First-principles data

| Crystal | Space group | Theory | Result |
|---|---|---|---|
| YLa | P63/mmc, #194 | DFT (PBEsol) | phonon-limited resistivity along the most conductive direction at 300 K 66.98 uOhm cm; ρ_max/ρ_min over crystal directions 1.09; ρph(77 K) from Ziman's resistivity formula 14.78 uOhm cm; phonon-limited TCR at 300 K 0.34 % per K; Drude relaxation time at 300 K 5.3 fs; Drude plasma frequency ωp from PBEsol 3.65 eV |
| CdPt2Mg | P4/mmm, #123 | r2SCAN meta-GGA | phonon-limited resistivity along the most conductive direction at 300 K 3.10 uOhm cm |